Simulation summary

- Ge₂Se₃ in R-3m: SCAN (remark: doubtful: it includes the strain energy of another functional's geometry) formation energy from the elements -0.17 eV per atom
- AlGaB₂Sb₄ in Pmm2: r2SCAN meta-GGA formation energy from the elements 0.21 eV per atom
- SnSc₄SiO₄ in Cmmm: MACE-MPA-0 (machine-learned potential) formation energy from the elements -2.47 eV per atom
- BaSrTe2 in P4/mmm: PBEsol+D3(BJ) (remark: doubtful: it includes the strain energy of another functional's geometry) formation energy from the elements -1.70 eV per atom
- AlCdAsS in R3m: MACE-MPA-0+D3(BJ) (machine-learned potential) formation energy from the elements -0.57 eV per atom
- InScY₂N₄ in P4/mmm: vdW-DF3-opt1 formation energy from the elements -1.46 eV per atom
- Ti₂CaO₅ in C2: MACE-MPA-0 (machine-learned potential) formation energy from the elements -3.24 eV per atom
- Cu₆WTi₂ in P6/mmm: DFT (PBEsol) formation energy from the elements -0.02 eV per atom